Simulation summary

DFT (r2SCAN) gives Ir4ZnB3 (Pmmm) a density of 15.65 g/cm³, an energy above competing phases of 3 meV/atom, a cohesive energy of 6.34 eV/atom and a states at Fermi level of 0.27 per eV per atom. DFT (r2SCAN) gives Nd5Te6 (C2/m) a density of 6.51 g/cm³, an energy above competing phases of -38 meV/atom and a states at Fermi level of 0.46 per eV per atom. r2SCAN+rVV10 predicts that Y5SbTe4 (I4/mmm) has a density of 6.13 g/cm³, an energy above competing phases of 22 meV/atom, a cohesive energy of 4.99 eV/atom and a states at Fermi level of 0.45 per eV per atom. DFT (r2SCAN) predicts that BiNi2O4 (Fd-3m) has a density of 7.76 g/cm³, an energy above competing phases of 87 meV/atom, a cohesive energy of 4.38 eV/atom and a states at Fermi level of 0.31 per eV per atom. r2SCANh predicts that Sr8LuHf7N16 (C2/m) has a density of 8.48 g/cm³ and an energy above competing phases of 52 meV/atom. DFT (r2SCAN) predicts that Sc2ZrN (Immm) has a density of 4.41 g/cm³, an energy above competing phases of 106 meV/atom, a cohesive energy of 5.63 eV/atom and a states at Fermi level of 0.77 per eV per atom. DFT (r2SCAN) predicts that Mn11Pd21 (P4/mmm) has a density of 9.92 g/cm³, an energy above competing phases of 22 meV/atom, a cohesive energy of 4.24 eV/atom and a states at Fermi level of 0.45 per eV per atom. r2SCAN+rVV10 gives HgCd2Te2S (Imm2) a density of 6.31 g/cm³ and a cohesive energy of 2.33 eV/atom. r2SCAN+rVV10 predicts that ordered ZnTe0.5S0.5 (P-4m2) has a density of 5.13 g/cm³, an energy above competing phases of 66 meV/atom and a cohesive energy of 2.92 eV/atom. r2SCAN+rVV10 predicts that SmGa2 (P6/mmm) has a density of 7.49 g/cm³, an energy above competing phases of -69 meV/atom and a states at Fermi level of 0.38 per eV per atom. DFT (r2SCAN) predicts that SrRhBi (Pnma) has a density of 8.78 g/cm³, an energy above competing phases of 72 meV/atom, a cohesive energy of 3.78 eV/atom and a states at Fermi level of 0.59 per eV per atom. DFT (r2SCAN) predicts that ordered Cd0.25Zn0.75S (P-43m) has a density of 4.33 g/cm³, an energy above competing phases of 18 meV/atom and a cohesive energy of 3.08 eV/atom. DFT (r2SCAN) gives CrNi27Si26 (Pm-3m) a density of 6.64 g/cm³, an energy above competing phases of 213 meV/atom, a cohesive energy of 4.90 eV/atom and a states at Fermi level of 0.24 per eV per atom. DFT (r2SCAN) gives La2Y3Ru2 (C2/c) a density of 6.39 g/cm³, an energy above competing phases of -20 meV/atom, a cohesive energy of 5.02 eV/atom and a states at Fermi level of 0.94 per eV per atom. DFT (r2SCAN) gives Y10C3Sb4 (I4/mmm) a density of 5.71 g/cm³, an energy above competing phases of 41 meV/atom, a cohesive energy of 5.23 eV/atom and a states at Fermi level of 0.62 per eV per atom. hybrid DFT (HSE06) predicts that TbCuAsO (P4/nmm) has a density of 7.88 g/cm³ and an energy above competing phases of 59 meV/atom. DFT (r2SCAN) gives Ag5Al4 (Cmcm) a density of 7.29 g/cm³, an energy above competing phases of 28 meV/atom, a cohesive energy of 3.21 eV/atom and a states at Fermi level of 0.22 per eV per atom. r2SCAN+rVV10 gives InAl2Sb3 (Cc) a density of 4.80 g/cm³, an energy above competing phases of 1 meV/atom and a cohesive energy of 3.31 eV/atom. r2SCAN+U predicts that MgVO3 (Cmcm) has a density of 2.95 g/cm³ and an energy above competing phases of -1 meV/atom. DFT (r2SCAN) gives Cs2Sr3Cl8 (C2/m) a density of 2.59 g/cm³, an energy above competing phases of 43 meV/atom and a cohesive energy of 3.97 eV/atom. DFT (r2SCAN) gives ErTiO3Br (C2/m) a density of 6.16 g/cm³ and an energy above competing phases of -4 meV/atom. DFT (r2SCAN) predicts that Sc4GaS3 (I4/mmm) has a density of 3.87 g/cm³, an energy above competing phases of 23 meV/atom, a cohesive energy of 5.23 eV/atom and a states at Fermi level of 0.25 per eV per atom. r2SCAN+rVV10 predicts that Al2Si2O7 (C2/c) has a density of 3.22 g/cm³, an energy above competing phases of 13 meV/atom and a cohesive energy of 6.55 eV/atom. Experiment gives Al2Si2O7 (metakaolinite) a density of 2.6 g/cm³ (298 K). DFT (r2SCAN) gives Pt15CdSi8 (I-4m2) a density of 14.36 g/cm³, an energy above competing phases of 66 meV/atom, a cohesive energy of 5.82 eV/atom and a states at Fermi level of 0.27 per eV per atom. DFT (r2SCAN) predicts that Pd6Ag5Sb (Immm) has a density of 10.97 g/cm³, an energy above competing phases of -3 meV/atom, a cohesive energy of 3.65 eV/atom and a states at Fermi level of 0.26 per eV per atom. DFT (r2SCAN) gives MnFe2Ga3 (P4/mmm) a density of 7.85 g/cm³, an energy above competing phases of 31 meV/atom, a cohesive energy of 3.64 eV/atom and a states at Fermi level of 0.41 per eV per atom. DFT (r2SCAN) gives Sc3O4Br (Pmmn) a density of 3.75 g/cm³, an energy above competing phases of 144 meV/atom and a cohesive energy of 6.51 eV/atom. r2SCAN+rVV10 gives MgZr6O12 (R-3) a density of 5.72 g/cm³, an energy above competing phases of 67 meV/atom, a cohesive energy of 7.35 eV/atom and a states at Fermi level of 0.20 per eV per atom. r2SCAN+U predicts that Ni2Te3O8 (C2/c) has a density of 5.64 g/cm³ and an energy above competing phases of -19 meV/atom. r2SCAN+rVV10 predicts that Tl4TeCl2 (I-42d) has a density of 7.63 g/cm³, an energy above competing phases of 26 meV/atom and a cohesive energy of 2.89 eV/atom. DFT (r2SCAN) gives Ba7Nb4MoO20 (P3m1) a density of 5.84 g/cm³, an energy above competing phases of 7 meV/atom and a cohesive energy of 6.31 eV/atom. DFT (r2SCAN) predicts that TiP-type zirconium monophosphide has a density of 5.42 g/cm³, an energy above competing phases of -268 meV/atom, a cohesive energy of 6.10 eV/atom and a states at Fermi level of 0.31 per eV per atom. When it is measured, the density is 5.57 g/cm³ (β, X-ray).